{"compound": "NaLiZnO2(1 0 0) surface", "space_group": "C2/m", "system": "15.8 Å thick film", "method": "DFT (LDA)", "valence band maximum below the vacuum level [eV]": 4.32}
{"compound": "SnSiO4(0 1 0) surface", "space_group": "Cmmm", "system": "9.7 Å thick film", "method": "DFT (r2SCAN)", "valence band maximum below the vacuum level [eV]": 7.26}
{"compound": "La2Ti2O7", "system": "(110)-oriented film, ca. 12 Å thick, in the ordered crystal's own setting", "method": "hybrid DFT (HSE06)", "valence band maximum below the vacuum level [eV]": 7.06}
{"compound": "Cd2SeTe", "space_group": "P4/nmm", "system": "(100) surface, 8.3 Å film", "method": "DFT (PBEsol)", "valence band maximum below the vacuum level [eV]": 4.72}